GGA-PBEsol predicts that diffusion of the pair of substitutional Al and a vacancy on Si sites along the Σ11 (113)[1-10] symmetric tilt grain boundary in fluorite NiSi2 (remark: not checked against measurements) has a defect formation energy at the boundary minus that of the same defect in bulk NiSi2 of -0.73 eV.